* chalcopyrite ZnSiAs2 [I-42d], Au substituting for Zn, 1 in 16: SOGGA (remark: doubtful: it includes the strain energy of another functional's geometry) substitution energy 1.18 eV
* In5Ga2AsSb6 [Cm]: PBE0 calculated widest gap near the Fermi level 0.301 eV, calculated gap between filled and empty levels 0.301 eV
* HfZr₅MnZn₅ [Imm2, #44]: DFT (PBEsol) density of states within about 0.4 eV of the Fermi level 0.558 states/eV per atom, energy of mixing from Zr6MnZn5 and Hf6MnZn5 in the Immm structure -1.483 meV/atom
* CoPt₂ [P-62m, #189], (10-10)-oriented surface, 12.6 Å film: DFT (PBEsol) surface energy 2.10 J/m2
* Fe₃CoNi, thin (11-20)-oriented layer, about 7 Å thick, with Mn for the outermost Fe: DFT (PBEsol) work function 4.01 eV
* YAgS2 [P-421m], (001) surface, 12.2 Å film: HSE06 hybrid DFT mean distance to the nearest neighbour 2.610 Å, distance between the film's outermost nuclei 10.44 Å, shortest distance between two atoms 2.569 Å
* WPt₃Cu₂ [P4/mmm, #123]: DFT (PBEsol) volume 13.9 Å³/atom
* Ni₂VP₃ [Pmc2₁, #26], (0 1 0)-oriented surface, 8.6 Å film: r2SCAN meta-GGA work function 4.88 eV
* TaCu₃Zn₂ [P4/mmm, #123], point defect Hf_Ta, 1 in 4: r2SCAN meta-GGA lattice constant a 2.845 Å, lattice constant c 9.902 Å, mean distance from the doped site to its 12 nearest neighbours 2.801 Å, change in volume per atom 1.082 %
* BaAg₂HfSe₄ [I222, #23], (0 0 1)-oriented surface, 12.7 Å film: optB88-vdW (remark: doubtful: it includes the strain energy of another functional's geometry) surface energy 0.39 J/m2
* Fe₂Ni₃Cu [P4/mmm, #123], (1 1 0)-oriented surface, 5.3 Å film: r2SCAN meta-GGA (remark: doubtful) spin polarisation near the Fermi level -75.44 %
* VSe5 [Cmcm], sheet, 2 layers: HSE12s (remark: doubtful: the k-mesh, or the interpolation on it, may be too coarse) density of states within about 0.2 eV of the Fermi level 0.067 states/eV per atom
* SnZrS₃ [Pnma, #62], (0 1 0)-oriented surface, 7.4 Å film: HSE06 hybrid DFT mean distance to the nearest neighbour 2.433 Å, distance between the film's outermost nuclei 7.521 Å, shortest distance between two atoms 2.379 Å
* ZrTiPd [P4/mmm, #123], (1 1 0)-oriented surface, 9.0 Å film: PET-OMAD-S (machine-learned potential) surface energy 1.74 J/m2
* delafossite LaCuO₂, point defect Nb_La, 1 in 8: DFT (PBEsol) calculated widest gap near the Fermi level 1.559 eV, calculated gap between filled and empty levels 0.000 eV
* Au₆Ag₂Zn₃ [C2/m, #12], point defect Hg_Ag, 1 in 6: r2SCAN meta-GGA substitution energy 0.39 eV
* Zr₃Ga₇ [C2/m, #12], (1 0 0)-oriented surface, 15.0 Å film: DFT (PBEsol) work function 4.03 eV
* LaY2Cu2Al7 [C2/m], neutral Cu interstitial, 36-atom cell, from the pure elements: vdW-DF (remark: doubtful: it includes the strain energy of another functional's geometry) formation energy 2.80 eV
* Al₃NP₂ [P3m1, #156], point defect P_Al⁰ (site 2 of 6), 36-atom cell, from the pure elements: PBEsol+D3 (remark: doubtful: it includes the strain energy of another functional's geometry) formation energy 1.94 eV
* BaMg₂Au [R3m, #160]: DFT (PBEsol) elastic Debye temperature 168.7 K
* Al₃N₂As [P6₃mc, #186], point defect Hᵢ⁰, 48-atom cell: HSEsol density of states within about 0.4 eV of the Fermi level 0.056 states/eV per atom
* AsTe2 [P-3m1]: HLE17 density of states within about 0.2 eV of the Fermi level 0.725 states/eV per atom
* ordered Ga₁.₅Al₀.₅NSb [P1, #1], point defect V_Ga⁰ (site 1 of 6), 32-atom cell: DFT (PBEsol) density of states within about 0.4 eV of the Fermi level 0.202 states/eV per atom
* Ca4Al6O13 [I-43m], H substituting for O (3-fold site), 1 in 26: optB86b-vdW calculated widest gap near the Fermi level 3.855 eV, calculated gap between filled and empty levels 0.000 eV
* Sr₃In₂Sn₂ [Immm, #71], point defect Al_Sn, 1 in 10: HISS density of states within about 0.4 eV of the Fermi level 0.252 states/eV per atom
* LaScAl₂ [Fm-3m, #225], point defect Mn_Sc, 1 in 8: r2SCAN meta-GGA density of states within about 0.4 eV of the Fermi level 0.463 states/eV per atom, spin polarisation near the Fermi level 2.92 %, net spin moment of the cell 4.609 μB, largest spin moment on one atom 4.427 μB
* Ca₂Cu₃, thin (10-10)-oriented layer, about 11 Å thick: DFT (PBEsol) lattice constant a 4.092 Å, lattice constant b 7.943 Å, mean distance to the nearest neighbour 2.557 Å, height between the outermost atoms 9.236 Å
* AcZnPO [P4/nmm, #129], (1 0 0)-oriented surface, 10.2 Å film: SevenNet-l3i5 (machine-learned potential) surface energy 0.82 J/m2
* CaCu₁₁Si [P-1, #2], point defect Hᵢ⁰, 26-atom cell, from the pure elements: r²SCAN+D3(BJ) formation energy -0.07 eV
* Zr5S8 [R-3m], neutral S vacancy (3-fold site), 26-atom cell, Zr-rich: DFT (PBEsol) formation energy 1.01 eV
* Ti₃Sn [Pm-3m, #221], point defect Ga_Ti, 1 in 24: DFT (PBEsol) substitution energy -0.40 eV
* In6AlGaPtO8 [F-43m]: DFT (PBEsol) volume 14.6 Å³/atom